{"compound": "RhCd2", "space_group": "P4/mmm, no. 123", "method": "MACE-MPA-0 (machine-learned potential)", "elastic Debye temperature [K]": 241.8}
{"compound": "Pt5Ga", "space_group": "Cmmm, no. 65", "method": "PBEsol", "elastic Debye temperature [K]": 260.7}